DFT results

Formula	Case	Theory	Ground-state Bader charge of Te [e]	Bader charge difference Δq of Te (defective minus pristine crystal) [e]
CdTe (cadmium(II) telluride)	cadmium–tellurium divacancy, charge +2, atom: Te with 1 Te at 2.81 Å and 2 Cd at 2.86 to 2.91 Å, 2.2 Å from the defect	r2SCAN	-0.29	0.31